Simulation summary

r2SCAN+SOC run on Zn2RhIr2Y3Mg (Amm2), (010) facet, 18.5 Å film (remark: doubtful: it includes the strain energy of another functional's geometry) finished: surface energy σ = 1.53 J/m2
r2SCAN+rVV10 run on CoIr6Ru5 (Immm), (001) facet, 11.3 Å film (remark: doubtful: it includes the strain energy of another functional's geometry) finished: surface energy σ = 3.70 J/m2
HSE06 hybrid DFT run on CrN (I4/m), (110) facet, 15.9 Å film (remark: doubtful: it includes the strain energy of another functional's geometry) finished: surface energy σ = 1.34 J/m2
MACE-MPA-0+D3(BJ) (machine-learned potential) run on AgKSe (P4/nmm), (100) facet, 17.8 Å film finished: surface energy σ = 0.58 J/m2
optB88-vdW run on PdRhBaSb2 (P4/nmm), (100) facet, 7.0 Å film (remark: doubtful: it includes the strain energy of another functional's geometry) finished: surface energy σ = 0.91 J/m2
DFT (PBEsol) run on WCrB (Immm), (100) surface, 4.6 Å film finished: surface energy σ = 4.31 J/m2
r2SCAN meta-GGA run on Ni2Nb3 (I4/mmm), (110) facet, 9.0 Å film finished: surface energy σ = 2.18 J/m2
MACE-MPA-0 (machine-learned potential) run on K2Pb2Ge2O7 (P-3), (10-10) surface, 10.0 Å film finished: surface energy σ = 0.54 J/m2
r2SCAN+D3(BJ)-ATM run on In4P3As (P3m1), (11-20) surface, 10.5 Å film finished: surface energy σ = 0.71 J/m2
SOGGA run on ZnGeN2 (I-42d), (110) facet, 6.4 Å film (remark: doubtful: it includes the strain energy of another functional's geometry) finished: surface energy σ = 1.88 J/m2
OFR2 run on La6CN2 (P-1), (110) facet, 9.2 Å film (remark: doubtful: it includes the strain energy of another functional's geometry) finished: surface energy σ = 0.79 J/m2
PET-MAD-S 1.6 (machine-learned potential) run on ZrCu2Zn (Fm-3m), (110) surface, 8.7 Å film finished: surface energy σ = 1.79 J/m2
HSE06 hybrid DFT run on La2AsSe (P4/mmm), (110) facet, 12.1 Å film (remark: doubtful: it includes the strain energy of another functional's geometry) finished: surface energy σ = 0.54 J/m2
DFT (PBEsol) run on Cu4Ni4Pd (I4/mmm), (100) facet, 7.6 Å film finished: surface energy σ = 2.12 J/m2
PET-OMat-S (machine-learned potential) run on Mn2HfP2 (I4/mmm), (100) facet, 5.7 Å film finished: surface energy σ = 2.16 J/m2
PET-OMAD-S (machine-learned potential) run on BiAgCs2Cl6 (I4/m), (100) facet, 11.3 Å film finished: surface energy σ = 0.21 J/m2